Simulation summary

- MoNi14Ga (P4/mmm): OFR2 D(E) averaged from about 0.4 eV below to about 0.4 eV above EF 1.234 states/eV per atom, spin polarisation in the vicinity of the Fermi level -42.29 %, largest local magnetic moment (spin contribution) 0.761 μB
- Ca2Rh4InSb3 (P-4m2), neutral Sb monovacancy (5-fold site), 30-atom simulation cell: DFT (PBEsol) D(E) averaged from about 0.4 eV below to about 0.4 eV above EF 0.579 states/eV per atom